Crystal & System & Theory & Remark & Spin population summed over all C atoms [electrons] & Spin population summed over all Si atoms [electrons] & Spin population summed over all Ti atoms [electrons] \\
\hline
4H-SiC & Ti–C complex (Ti$_\text{Si}$–C$_\text{i}$), 4H polytype, charge +1, spin 1/2, on the quasi-cubic site of Si, about Cs symmetry & DD-PBE0 on HSE06 geometries & this charge is never the stable one & 0.58 & 0.13 & 0.28 \\